RuFeRhGa (F-43m), Ag at the Ru position, 1 out of 8 by PBEsol+DMFT → largest long-lived d-shell local moment in the paramagnetic state 2.829 μB, maximum instantaneous local moment of a d shell 2.997 μB